Calculated properties

| Compound | Theory | Vertical offset of Si above the highest atoms of the clean substrate [Å] | off-site relaxation distance of silicon [Å] | Distance from the silicon atom to its nearest scandium neighbor [Å] | Distance from the silicon atom to its nearest aluminum neighbor [Å] | Bader net atomic charge Q(Si) [e] | Maximal displacement magnitude among host atoms [Å] |
|---|---|---|---|---|---|---|---|
| single Si-for-Al substitution in the surface plane of Al$_{3}$Sc(111) with mixed Al/Sc termination | rev-vdW-DF2 | -0.16 | 0.16 | 2.82 | 2.85 | -1.22 | 0.08 |